DFT results

NaBiO3 [C2/m, #12] | r2SCAN+rVV10 | total magnetic moment per atom 0.00 μB/atom